First-principles data

Ag2CuSbS4 (I-42m)
functional: rMS-RPBEl
remark: doubtful: it includes the strain energy of another functional's geometry
ΔEf: -0.01 eV per atom

BiSbTe2I2 (Pm)
functional: rVV10
max. Γ phonon freq. (computed cell): 157.3 cm⁻¹
mixing energy relative to BiTeI and SbTeI in the P3m1 structure: -0.476 meV/atom

SrGeN2 (I-42d)
functional: HSE06+BSE
index of refraction at 589 nm (excitons included): 2.500

BaSrGa2Ge2 (P4mm)
functional: PBEsol
ΔEf: -0.43 eV per atom

Si2CGe (P6_3mc), -2.25% (0001) biaxial strain
functional: LDA+SOC
DOS within ~0.2 eV of EF: 0.221 states/eV per atom

ordered Sn0.125Ge0.125Si0.75 (Pmm2)
functional: r2SCAN
calculated band gap Eg: 0.42 eV

FeCuS (P4/nmm)
functional: r2SCAN
bulk modulus B: 67 GPa

V2S5 (C2/c)
functional: r2SCAN
ΔEf: -0.84 eV per atom

ordered HgS0.5Se0.5 (Pmc2_1)
functional: PET-OMat-S+D3(BJ) (machine-learned potential)
ΔEf: -0.17 eV per atom

Zn5SSe4 (I-4)
functional: PET-OMat-S (machine-learned potential)
elastic stiffness coefficient c44: 39.20 GPa
Poisson's ratio (Voigt–Reuss–Hill average): 0.288
polycrystalline longitudinal elastic wave velocity vl: 4.442 km s⁻¹
shear sound speed (polycrystalline): 2.425 km s⁻¹
Debye temperature from elastic constants: 283.6 K

TaIrNiZn (I-4m2)
functional: HSE06
ΔEf: -0.51 eV per atom

InSiTe2S (C2), at 0.5 GPa
functional: rVV10
remark: without LO-TO splitting
top zone-centre optical mode: 499 cm⁻¹